{"compound": "In2Au5Co", "space_group": "No. 6", "method": "HSE06", "computed band gap [eV]": 0.00}
{"compound": "Cu2LaP2(100)", "space_group": "No. 139", "system": "3.9 Å film", "method": "HSE06", "computed band gap [eV]": 0.00}
{"compound": "GaAg2SrSi", "system": "(100)-oriented slab, about 9 Å thick (on the ordered crystal's own axes)", "method": "HSE06", "work function [eV]": 3.38}
{"compound": "ordered GeSe0.25Te0.75", "space_group": "No. 8", "system": "Br on the Se site (BrSe), 1 in 4", "method": "r2SCAN", "computed widest gap near the Fermi level [eV]": 0.590, "computed gap between filled and empty levels [eV]": 0.000}
{"compound": "VInBaF6", "space_group": "No. 156", "system": "neutral Ba self-interstitial (Ba_i), 27-atom cell", "method": "r2SCAN", "computed widest gap near the Fermi level [eV]": 1.795, "computed gap between filled and empty levels [eV]": 0.000}
{"compound": "GaAg2PdY4", "space_group": "No. 166", "system": "Cd on the Ga site (CdGa), 1 in 4", "method": "N12", "remark": "doubtful: it includes the strain energy of another functional's geometry", "substitution energy [eV]": 0.76}
{"compound": "ScSrP", "system": "(100)-oriented slab, about 10 Å thick (on the ordered crystal's own axes), with Sn for the outermost Sc", "method": "EV93", "density of states within about 0.2 eV of the Fermi level [states/eV per atom]": 0.813}
{"compound": "NiAs-type TiS", "system": "Zr on the Ti site (ZrTi), 1 in 18", "method": "HSEsol", "density of states within about 0.4 eV of the Fermi level [states/eV per atom]": 0.356}